Simulation summary

r2SCAN run on Ba2AgIrO6 (Fm-3m) finished: mean spins with what they induce (Ag) = 0.82 μB, mean spins with what they induce (Ir) = 2.68 μB
r2SCAN shifted to the HSE06 gap run on NaYZn(SO4)3 (R3c) finished: refractive index at long wavelengths = 1.56, electronic permittivity = 2.44, refractive index at 589 nm = 1.57, birefringence at long wavelengths = 0.009, birefringence at 589 nm = 0.009, Abbe number = 71
r2SCAN run on K2TeF7 (C2/c) finished: energy of formation = -2.51 eV/atom
r2SCAN run on RbInF₄·2H₂O (No. 15) finished: volume = 12.5 Å³/atom
r2SCAN+U run on Sr₂Y₄Cu₂Fe₂O₁₃ (No. 15) finished: mean Bader basin volume (Sr) = 16.4 Å³, mean Bader basin volume (Y) = 12.2 Å³, mean Bader basin volume (Cu) = 9.9 Å³, mean Bader basin volume (Fe) = 8.4 Å³, mean Bader basin volume (O) = 13.5 Å³
r2SCAN run on AcTiTaO6 (C2) finished: field gradient Vzz (Ti) = -2.03 ×10²¹ V/m², field gradient's asymmetry (Ti) = 0.68, quadrupole coupling size (Ti) = 12.2 MHz, highest NQR line (Ti) = 2.48 MHz, field gradient Vzz (Ta) = 8.45 ×10²¹ V/m², field gradient's asymmetry (Ta) = 0.62
r2SCAN+U+rVV10 run on Cs₂NiGeBr₆ (No. 225) finished: energy of formation = -1.22 eV/atom
r2SCAN+rVV10 run on Sr₆Te₃SeS₂ (No. 12) finished: elastic constant (C46) = 10.4 GPa
r2SCAN run on MgIr2Si (Fm-3m) finished: colour CIELAB (L*) = 72, colour CIELAB (a*) = 2, colour CIELAB (b*) = 3, colour CIELAB (C*) = 4
r2SCAN run on Cu₃VSe₂S₂ (No. 35) finished: mean Bader charge (Cu) = 0.47 e, mean Bader charge (V) = 1.42 e, mean Bader charge (Se) = -0.63 e, mean Bader charge (S) = -0.78 e
r2SCAN run on TaMnCo (No. 74) finished: quadrupole coupling size (Mn) = 19.0 MHz, highest NQR line (Mn) = 5.59 MHz, field gradient Vzz (Co) = -5.55 ×10²¹ V/m², field gradient's asymmetry (Co) = 0.92, quadrupole coupling size (Co) = 56.3 MHz, highest NQR line (Co) = 11.0 MHz
r2SCAN run on Sr2LaCu3O7 (Pmmm) finished: nearest neighbours (Cu–O) = 1.83 Å, nearest neighbours (La–O) = 2.49 Å, nearest neighbours (Sr–O) = 2.71 Å
HSE06 run on YAcBi₂O₆ (No. 146) finished: calculated band gap = 4.22 eV
r2SCAN run on La₂CoP (No. 38) finished: mean interband ε2 from 800 to 2500 nm = 28
r2SCAN+rVV10 run on Tl₂Te₂O₅ (No. 14) finished: hole density of states mass = 2.9 m_e, effective density of valence states at 300 K = 1.3e+20 per cm³, distance to the next valence band = 0.00 eV
r2SCAN run on Y₂Ni₄CuGa₃ (No. 115) finished: energy of formation = -0.50 eV/atom
r2SCAN run on La₃YN₄ (No. 13) finished: hole mass (at 3° from [101]) = 0.51 m_e, hole mass (along b) = 0.54 m_e, hole mass (at 3° from [10−1]) = 1.9 m_e
r2SCAN run on LaYZr₂O₇ (No. 74) finished: elastic constant (C44) = 90.8 GPa, elastic constant (C55) = 92.0 GPa, elastic constant (C66) = 94.5 GPa
r2SCAN+U run on natisite-type lithium vanadyl silicate finished: electrons per atom (filled shells, V 3d) = 3.0, band centre from the valence band top (filled shells, V 3d) = -3.59 eV, electrons per atom (filled shells, Si 3p) = 0.9, band centre from the valence band top (filled shells, Si 3p) = -5.53 eV, electrons per atom (filled shells, O 2p) = 5.1, band centre from the valence band top (filled shells, O 2p) = -3.97 eV
HSE06 run on Cs₄RbCd₃F₁₂ (No. 229) finished: calculated band gap = 0.00 eV
r2SCAN run on La₂Pt₈Si (No. 38) finished: calculated band gap = 0.00 eV
r2SCAN+rVV10 run on YAuSnTe₃ (No. 62) finished: electrons per atom (filled shells, Y 4d) = 2.0, electrons per atom (filled shells, Au 5d) = 9.7, band centre from the valence band top (filled shells, Au 5d) = -4.42 eV, electrons per atom (filled shells, Sn 5s) = 1.9, band centre from the valence band top (filled shells, Sn 5s) = -6.38 eV, electrons per atom (filled shells, Sn 5p) = 1.8
r2SCAN run on CrMn₆GaN₂ (No. 123) finished: elastic constant (C11) = 247 GPa, elastic constant (C12) = 49.6 GPa, elastic constant (C13) = 64.4 GPa, elastic constant (C33) = 257 GPa, elastic constant (C44) = 72.3 GPa, elastic constant (C66) = 72.2 GPa
r2SCAN run on Mg12In6Al (R-3) (remark: metallic, and in good metals electrons carry most of the heat) finished: bulk over shear modulus = 3.75, longitudinal sound speed = 3.82 km/s, transverse sound speed = 1.69 km/s, mean sound speed = 1.91 km/s, Debye temperature = 199 K, minimum lattice thermal conductivity = 0.49 W/(m K)